Calculated properties

* MoCo3Pt4 in #139: vdW-DF net magnetization 0.7 Bohr magnetons per atom
* TiMnCo4 in F-43m, +3% biaxial strain in the (001) plane: LDA (VWN) net magnetization 1.3 Bohr magnetons per atom